Simulation summary

cubic CaTi2GeO6 (space group No. 225); SevenNet-l3i5 (machine-learned potential); volume 12 Å³/atom
orthorhombic YFe6Al6 (space group No. 71); PBE; volume 14 Å³/atom
tetragonal Ga8Te3Se2S3 (space group No. 99); PBE; volume 24 Å³/atom
trigonal Mo2SSe3 (space group No. 156); PBE+D3(BJ); volume 19 Å³/atom
Sn4Ge9Si3 (space group Cm), -1% biaxial strain in the (100) plane; TPSS; volume 25 Å³/atom
HgGeSe2 (space group Pmn21), -1.2% biaxial strain in the (001) plane; PBEsol; volume 23 Å³/atom
TaCr5N6 (space group C2/m); LDA; volume 8 Å³/atom
trigonal GeVCSn (space group No. 156); LDA (remark: doubtful); volume 18 Å³/atom